RuAl2 (I4/mmm), (110) surface, film thickness 17.8 Å by DFT (LDA) → work function 4.45 eV